DFT results

Task: estimate the r2SCAN+rVV10 result for AcPt3S4 (Pm-3n, #223).
Answer: net magnetization 0.00 μB/atom

Task: estimate the PBE result for Re2B (I4/mcm, #140).
Answer: net magnetization 0.00 μB/atom

Q: What does r2SCAN+rVV10 give for KCl3 (Pbcn)?
A: The net magnetization is 0.00 μB/atom.

Task: estimate the r2SCAN result for Y2Al5C5 (R3m, #160).
Answer: net magnetization 0.00 μB/atom

Task: estimate the r2SCAN result for BaAcAl6 (Pmma, #51).
Answer: net magnetization 0.00 μB/atom

Q: What does PBE give for Sr2Ni3 (P-3m1, #164)?
A: The net magnetization is 0.00 μB/atom.

Q: What does PBEsol give for Ag2MgBr4 (Fd-3m, #227)?
A: The net magnetization is 0.00 μB/atom.

Q: What does r2SCAN give for BaAuGa (P213)?
A: The net magnetization is 0.00 μB/atom.

Task: estimate the r2SCAN result for beryllium telluride (BeTe) (F-43m, #216).
Answer: net magnetization 0.00 μB/atom

Q: What does r2SCAN+rVV10 give for SrCaMgAs2 (Cmc21)?
A: The net magnetization is 0.00 μB/atom.

Task: estimate the r2SCAN result for CaBe15S16 (I-43m, #217).
Answer: net magnetization 0.00 μB/atom

Q: What does r2SCAN give for ZrTa2WC4 (Cmmm, #65)?
A: The net magnetization is 0.00 μB/atom.

Q: What does r2SCAN give for CdSbBO5 (C2/c, #15)?
A: The net magnetization is 0.00 μB/atom.

Task: estimate the r2SCAN result for Tc2Al2GeSi (Pc, #7).
Answer: net magnetization 0.00 μB/atom

Q: What does r2SCAN give for Y2ThGe2 (P4/mbm)?
A: The net magnetization is 0.00 μB/atom.

Q: What does r2SCAN give for palmierite-type Ba3Nb2O8 (R-3m, #166)?
A: The net magnetization is 0.00 μB/atom.

Q: What does r2SCAN+D4 give for h-BN (P63/mmc)?
A: The net magnetization is 0.00 μB/atom.

Task: estimate the PBEsol result for scheelite-type CaZnF4.
Answer: net magnetization 0.00 μB/atom

Task: estimate the rev-vdW-DF2 result for thorium(IV) tungstate (ThW2O8) (I4/m, #87).
Answer: net magnetization 0.00 μB/atom

Q: What does r2SCAN+rVV10 give for K3SbO4 (P2/c, #13)?
A: The net magnetization is 0.00 μB/atom.

Q: What does r2SCAN+rVV10 give for CuHgCl3 (C2/c, #15)?
A: The net magnetization is 0.00 μB/atom.

Q: What does r2SCAN give for Sc2Pt2In (P4/mbm, #127)?
A: The net magnetization is 0.00 μB/atom.

Q: What does r2SCAN give for tungstia (WO3) (P2_1/c, #14)?
A: The net magnetization is 0.00 μB/atom.

Q: What does PBEsol give for indium oxide fluoride (InOF) (Fddd, #70)?
A: The net magnetization is 0.00 μB/atom.